Computed values

* N vacancy near the Si3N4/polar-Al0.25Ga0.75N interfaces, 5.5 Å into amorphous Si3N4 from interface 1 (metal-polar Al0.25Ga0.75N(0001)/Si3N4), site bonded to 3 Si: HSE06 hybrid DFT (remark: one site in one model; shallow levels aren't counted; the defect moves or rebonds away from this site) stable charge with the Fermi level at the VBM of Al0.25Ga0.75N 1 e, stable charge with the Fermi level at the CBM of Al0.25Ga0.75N -1 e